{"formula": "Cs2C14Te3", "sg": "P-1, No. 2", "xc": "r2SCAN+rVV10", "formation energy from the elements [eV per atom]": -0.19}
{"formula": "Dy3Os4Zn5Al7", "sg": "P63/mmc, No. 194", "xc": "DFT (r2SCAN)", "formation energy from the elements [eV per atom]": -0.43}